First-principles data

K2N2F (C2/m) was studied in DFT-PBEsol (remark: without LO-TO splitting), where its highest phonon wavenumber at q = 0 (without LO–TO splitting) equals 1903 1/cm.

Within MACE-MPA-0 (machine-learned potential), Y2CoZn (P4/mmm, #123) (remark: without LO-TO splitting) is found to have a highest phonon wavenumber at q = 0 (without LO–TO splitting) of 160 1/cm.